D022 niobium trialuminide, -1.6% biaxial strain in the (110) plane | PBEsol | density of states within about 0.2 eV of the Fermi level: 0.157 states/eV per atom | mean Fermi velocity: 2.908 10⁵ m/s | energy relative to the unstrained cell: 8.928 meV/atom | mean in-plane stress, positive in tension: -5.905 GPa
HfNi<sub>5</sub>Al<sub>4</sub> (space group P4/mmm) | MACE-MPA-0 (machine-learned potential) | bulk modulus: 162 GPa
PdAu<sub>2</sub>In (space group F-43m) | HSE06 (remark: without LO-TO splitting) | highest zone-center phonon: 142 cm⁻¹
Ca2CdO6W (space group R3, #146) | r2SCAN | lowest optical phonon at the zone centre (negative if imaginary): 123.9 cm⁻¹ | mean electronic relative permittivity: 4.289 | long-wavelength refractive index (mean over directions): 2.071 | birefringence (extraordinary less ordinary index): -0.033